Computed values

* otherwise clean AlN(11-20), reaction H2O(g) + H* → OH* + H2(g) (exchange with a surface group; the molecule's H atom bonds to the surface group's H atom, and the rest of the molecule stays on the surface) at a surface Al atom, periodic cell with a 1.07 nm² cross section: r2SCAN+rVV10 zero-point correction to the adsorption energy before reaction 0.12 eV, zero-point correction to the reaction energy (from the separated reactants to the separated products) -0.12 eV
* H-terminated Ge(100)-(2×1) with one H per dimer atom, reaction Ge-H* + Ti(OiPr)4 → Ge-OiPr* + TiH(OiPr)3 (ligand's swap with surface hydrogen), 1.28 nm² slab cell: r2SCAN+rVV10 zero-point correction to the adsorption energy before reaction 0.01 eV, zero-point correction to the reaction energy (from the separated reactants to the separated products) -0.02 eV
* ScF3(100), fivefold site, ligand transfer F* + SnCl4 → Cl* + SnFCl3, which hands Cl to a top Sc atom (originally bonded to 5 F), lateral cell area of 1.62 nm²: r2SCAN+rVV10 zero-point correction to the adsorption energy before reaction 0.03 eV, zero-point correction to the reaction energy (from the separated reactants to the separated products) 0.00 eV
* InF3(01-12) facet, ligand transfer F* + BCl3 → Cl* + BFCl2, which hands Cl to a top In atom (originally bonded to 6 F; already with 2 Cl in place of as many F), lateral cell area of 1.17 nm²: r2SCAN+rVV10 zero-point correction to the adsorption energy before reaction 0.01 eV
* one-OH-one-H-per-dimer Si(100)-(2×1) with all OH on the same side of the row, etch step (*Si)2(*SiH)Si(OH) + HBr(g) → (*Si)2(*SiH)SiBr + H2O(g) (HBr replacing OH), lateral cell area of 1.18 nm²: r2SCAN+rVV10 (remark: a proton is already shared or passed in the adsorbed state; the surface is metastable, as it has a lower form) zero-point correction to the adsorption energy before reaction 0.09 eV
* CoCl2(10-14) with one added CoCl2 unit, ligand transfer Cl* + Al(CH3)3 → CH3* + AlCl(CH3)2, which hands CH3 to the added Co atom (originally bonded to 4 Cl), 1.49 nm² cell: r2SCAN+rVV10 zero-point correction to the adsorption energy before reaction 0.08 eV, zero-point correction to the reaction energy (from the separated reactants to the separated products) 0.02 eV
* low-cristobalite SiO2(101) with 4.9 single silanol groups per square nanometre, reaction O-SiHCl2* + OH → O-SiHCl(OH)* + Cl (ligand's substitution by a radical; following O-H* + SiHCl3 → O-SiHCl2* + HCl; the grafted Si is bonded to one O of the surface), 1.63 nm² slab cell: r2SCAN+rVV10 (remark: an electron probably moves on adsorption; the surface has already gained unpaired spins) zero-point correction to the adsorption energy before reaction 0.06 eV
* clean (100) surface of NiO, etch step CF3I(g) → CF3 (near the surface, with no covalent bond to it) + I (on 2 Ni) (CF3I breaking its C-I bond), lateral cell area of 1.38 nm²: r2SCAN+rVV10 (remark: no Hubbard U) zero-point correction to the adsorption energy before reaction 0.01 eV